Calculated properties

| compound | space group | case | theory | remark | mean outward relaxation of the nearest neighbours around the defect [Å] | maximum change in position of a host atom [Å] |
|---|---|---|---|---|---|---|
| La3RhPt2Sn3 | P31m | neutral Sn vacancy defect (VSn), supercell size: 27 atoms | DFT (r2SCAN) | - | 0.026 | 0.216 |
| Cd4SnGeO8 | F-43m | neutral Sn vacancy, 56-atom cell | DFT (r2SCAN) | doubtful: the run may have ended in a false, metastable or unconverged electronic or spin state | 0.187 | 0.187 |
| FeIr5 | Cmmm | neutral Fe vacancy defect (VFe), supercell size: 48 atoms | DFT (r2SCAN) | - | -0.018 | 0.026 |
| BaMo2F8 | Immm | neutral F vacancy (site 1 of 3), 33-atom cell | hybrid DFT (HSE06) | not the ground state | -0.150 | 0.165 |
| Pd4NiCu3 | P4/mmm | neutral Cu vacancy defect (VCu) (site 3 of 3), supercell size: 32 atoms | DFT (r2SCAN) | - | -0.054 | 0.054 |
| Rh3Sn7 | Im-3m | neutral antisite Rh on the Sn sublattice (RhSn) (7-fold site), supercell size: 40 atoms | DFT (r2SCAN) | - | -0.091 | 0.318 |
| Cd6S4SeTe | P3m1 | neutral Cd vacancy (site 1 of 6), 36-atom cell | DFT (r2SCAN) | - | -0.042 | 0.292 |
| BaPdSn3 | I4mm | neutral Sn vacancy defect (VSn) (8-fold site), supercell size: 25 atoms | DFT (r2SCAN) | - | 0.220 | 0.221 |
| ScZn3AlO6 | R3m | neutral antisite Al on the Zn sublattice (AlZn) (site 2 of 3), supercell size: 33 atoms | DFT (r2SCAN) | - | -0.172 | 0.229 |
| Sn2SiGe3 | P1 | neutral Ge vacancy defect (VGe) (site 2 of 6), supercell size: 24 atoms | DFT (r2SCAN) | - | -0.522 | 1.888 |
| TiTaV2O6 | R3 | neutral Ta-on-V antisite (site 1 of 2), 40-atom cell | DFT (r2SCAN) | doubtful | -0.036 | 0.081 |
| Ca2Rh4InSb3 | P-4m2 | neutral Sb vacancy defect (VSb) (5-fold site), supercell size: 30 atoms | DFT (r2SCAN) | - | -0.104 | 0.145 |